DFT results

AlGa5Se6, sheet by DFT (PBE) (remark: doubtful: the cell and its end members may not have kept one structure) => alloy formation energy referenced to the corresponding GaSe and AlSe sheets -3.679 meV/atom